With r²SCAN+rVV10, we obtain for Lu2CBr2 (space group P-3m1) a bromine 4p band centre (filled states only, valence band top at zero) of -3.39 eV.
With r2SCAN, we obtain for NaCuHfTe2S (space group Cmcm) a tellurium 5p band centre (filled states only, valence band top at zero) of -2.98 eV, an electron occupation of the 3p subshell per sulfur atom of 4.9 and a sulfur 3p band centre (filled states only, valence band top at zero) of -4.33 eV.
With r²SCAN+U+rVV10, we obtain for NaTlMnBr4 (space group P21/m) a bromine 4p band centre (filled states only, valence band top at zero) of -1.64 eV.
Calculations on K3ScTe3 (space group C2/m) with r²SCAN+rVV10 yield a tellurium 5p band centre (filled states only, valence band top at zero) of -1.00 eV.